Compound & Space group & Case & Functional & Remark & Mean electronic dielectric constant ε_∞ & Direction-averaged n(0) \\
\hline
Mg2AgInSe4 & I-42m & at 1 GPa & r²SCAN+D4 & - & 5.597 & 2.366 \\
Ti2Hf5C7 & R3m & - & DFT-PBEsol & doubtful & 18.73 & 4.327 \\